Simulation summary

At the DFT-HSE06 level, a germanium dangling bond back-bonded to three germanium atoms near the interface of HfO2 with Ge(001) (0.7 Å into the Ge from interface 2, the lower (001) face of Ge against HfO2, total charge -1, reaction: Ge-H + H in a bond of the channel → bare Ge + H2) (remark: one path at one site in one model; the bonds that change differ from those named; not checked against measurements) shows an energy of the initial state relative to the neutral dangling bond alone, H2 in the gas and an electron at the conduction edge of Ge of 0.12 eV, an energy of the transition state relative to the neutral dangling bond alone, H2 in the gas and an electron at the conduction edge of Ge of 0.93 eV and an energy of the final state relative to the neutral dangling bond alone, H2 in the gas and an electron at the conduction edge of Ge of -0.66 eV.